{"formula": "Ti2WIn", "sg": "#123", "case": "neutral titanium-on-indium antisite defect (Ti_In), 32-atom cell", "xc": "HSE06 hybrid DFT", "density of states within about 0.4 eV of the Fermi energy [states/eV per atom]": 0.508}
{"formula": "PdGeS2Te", "sg": "C2/m", "xc": "r2SCAN+rVV10", "hole eff. mass (directional harmonic avg.) [m_e]": 0.705}